We ran LDA on a neutral Ti-on-Ir antisite in Ti3Ir2Ge3 (P-62m) (24-atom cell, from the pure elements) (remark: doubtful: it includes the strain energy of another functional's geometry) and found that its defect formation energy is 1.6 eV.
When a neutral Ga vacancy (next to 2 As and 2 Sb) in In2Ga2AsSb3 (Amm2) (32-atom cell, from the pure elements) is calculated with r2SCAN+rVV10 (remark: doubtful: it includes the strain energy of another functional's geometry), the defect formation energy is 2.5 eV.